First-principles data

According to HISS, a V_O–NH complex near the o-Hf0.5Zr0.5O2(100)/a-Al2O3 interface (distance from interface 1 into the amorphous Al2O3: 0.0 Å) (remark: one site in one model; shallow levels aren't counted; the passivant doesn't stay bonded at the defect; a more oxidized form may be more stable) has a favoured charge state with the Fermi level at the valence band edge of orthorhombic Hf0.5Zr0.5O2 of 4 e and a preferred charge state with EF at the bottom of the conduction band of orthorhombic Hf0.5Zr0.5O2 of 0.00 e.
At the HSE level, a single oxygen vacancy near the interface between (100)-oriented orthorhombic Hf0.5Zr0.5O2 and the amorphous SiO2 beneath it (depth into orthorhombic Hf0.5Zr0.5O2 from interface 2: 1.8 Å) (remark: one site in one model; shallow levels aren't counted) shows a favoured charge state with the Fermi level at the valence band edge of orthorhombic Hf0.5Zr0.5O2 of 2 e and a preferred charge state with EF at the bottom of the conduction band of orthorhombic Hf0.5Zr0.5O2 of -2 e.